Calculated properties

Ta impurity at the Sigma 3 (112) symmetric tilt boundary about [1-10] in bcc Mo, 0.73 nm² per solute atom | DFT-PBEsol (remark: the same calculation in r2SCAN missed its lab check) | min E_seg vs. substitutional solute in bulk Mo (E_seg < 0: segregation favored): 0.04 eV
Mg solute at the CSL-matched Mo(110)‖Ru(0001) interface, interfacial solute density of one atom per 1.05 nm², 15:16 surface cells in coincidence at 24.7°, ruthenium layer strained by 3% and 0.9% | RPBE (remark: not checked against measurements; an idealized interface, with no sites tried inside the Ru) | min E_seg vs. substitutional solute in bulk Mo (E_seg < 0: segregation favored): -0.36 eV
Ru at the coincidence-site interface joining Mo(001) to TiN(001), Mo-site substitutional solute 1.8 Å off the interface plane, 1 solute per 0.79 nm², 8:9 surface-cell ratio, 45° in-plane rotation, TiN under -0.7% and -0.7% strain | DFT-r2SCAN (remark: not checked against measurements; an idealized interface, with no sites tried inside the TiN) | impurity segregation energy with respect to the substitutional position in bulk Mo (negative = attractive): -2.03 eV
interfacial F at coincident Mo(110)/3C-SiC(111) (Si-terminated), area per solute 0.84 nm², supercell with 6:5 surface cells, rotation angle 19.5°, in-plane strains in SiC of 2.3% and 0.2% | RPBE (remark: not checked against measurements; an idealized interface, with no sites tried inside the SiC) | min E_seg vs. substitutional solute in bulk Mo (E_seg < 0: segregation favored): -2.45 eV
In segregant at the Al-terminated Mo(110)/α-Al2O3(0001) coincidence interface, area per solute 0.77 nm², supercell with 11:4 surface cells, rotation angle 7.1°, in-plane strains in Al2O3 of 2.4% and -3.9% | DFT-PBEsol (remark: not checked against measurements; an idealized interface, with no sites tried inside the Al2O3; the cell's two interfaces act on each other across the thin layer) | min E_seg vs. substitutional solute in bulk Mo (E_seg < 0: segregation favored): -1.09 eV
Ta at the coincidence interface of Mo(110) with Ta-terminated WC-type TaN(0001), substituting on the most open Mo site, one solute atom per 1.05 nm², matched at 15:14 surface cells, rotated by 0.4°, TaN strained by 1.4% and -0.7% | DFT-r2SCAN (remark: not checked against measurements; an idealized interface, with no sites tried inside the TaN) | impurity segregation energy with respect to the substitutional position in bulk Mo (negative = attractive): 0.13 eV
Nb segregated to the coincidence interface between Mo(110) and body-centered cubic Ta(110), substituting on the most open Mo site, one solute atom per 0.63 nm², matched at 9:8 surface cells, rotated by 19.5°, Ta strained by 1.1% and 1.1% | DFT-r2SCAN (remark: not checked against measurements; an idealized interface, with no sites tried inside the Ta; an atom of the conductor has entered the other material) | impurity segregation energy with respect to the substitutional position in bulk Mo (negative = attractive): 0.59 eV
Co at the coincidence interface of Mo(110) with β-Si3N4(0001), one solute atom per 1.05 nm², matched at 15:2 surface cells, rotated by 19.5°, Si3N4 strained by 3.6% and 1.5% | DFT-r2SCAN (remark: not checked against measurements; an idealized interface, with no sites tried inside the Si3N4) | min E_seg vs. substitutional solute in bulk Mo (E_seg < 0: segregation favored): -1.20 eV
Ru segregant at the O-terminated Mo(110)/SiO2(0001) coincidence interface (SiO2 as α-quartz), area per solute 1.19 nm², supercell with 17:6 surface cells, rotation angle 4.7°, in-plane strains in SiO2 of -0.9% and -4.3% | DFT-PBEsol (remark: not checked against measurements; an idealized interface, with no sites tried inside the SiO2; the partner has distorted) | min E_seg vs. substitutional solute in bulk Mo (E_seg < 0: segregation favored): -0.86 eV